Computed values

Compound & System & Method & Remark & Result \\
\hline
fluorine-passivated Si(100)-2×1 surface with a single F on every dimer atom & I atom (in H2ISi; bonded to Si) of reacted SiH2I2 (split into FH2ISi (with F from the slab, with no bond to the surface) and I (on Si)), adsorbed at an areal density of 0.85/nm² & PBEsol ΔSCF on r²SCAN+rVV10 geometries & its lab check passed, but had no case like this; other products may be lower & binding energy E$_{b}$ of the iodine 3d5/2 level with respect to the vacuum level of the surface without adsorbates (calibrated to one measured line) 625.99 eV \\
bare cubic TaN(100), distorted & I atom (bonded to Hf, and to Ta of the surface; one of 4 alike) of intact adsorbed HfI4, coverage 0.65 per nm² & PBEsol ΔSCF on r²SCAN+rVV10 geometries & its lab check passed, but had no case like this; the thin slab distorts; the surface is metastable, as it has a lower form; the slab is probably too thin, so it may be 0.4 eV off & I 3d5/2 binding energy (referenced to the Fermi level, calibrated to one measured line) 620.41 eV \\
Si-terminated bare CoSi$_{2}$(111) surface (outermost trilayer Si-Co-Si) & I atom (bonded to Si) of intact adsorbed SiI4, adsorbed at an areal density of 0.91/nm² & r²SCAN ΔSCF on r²SCAN+rVV10 geometries & its lab check passed, but had no case like this; at best metastable, as a reacted form is lower; a charge-transfer final state, so the main line may lie higher & I 3d5/2 binding energy (referenced to the Fermi level, calibrated to one measured line) 619.46 eV \\
amorphous HfO2 with 6.7 OH per nm² & I atom (bonded to Si; accepting an H bond from O; one of 3 alike) of intact adsorbed SiI4, coverage 0.84 per nm² & r²SCAN ΔSCF on r²SCAN+rVV10 geometries & its lab check passed, but had no case like this; one small patch, and a learned potential made the glass; at best metastable, as a reacted form is lower & binding energy E$_{b}$ of the iodine 3d5/2 level with respect to the vacuum level of the surface without adsorbates (calibrated to one measured line) 623.29 eV \\
TiO$_{2}$(101) (anatase, clean surface) & I atom (in H2ISi; bonded to Si, and to Ti of the surface) of reacted SiH2I2 (split into H2ISi (on O and Ti) and I (on Ti)), adsorbed at an areal density of 0.86/nm² & PBEsol ΔSCF on r²SCAN+rVV10 geometries & its lab check passed, but had no case like this; other products may be lower & binding energy E$_{b}$ of the iodine 3d5/2 level with respect to the vacuum level of the surface without adsorbates (calibrated to one measured line) 625.61 eV \\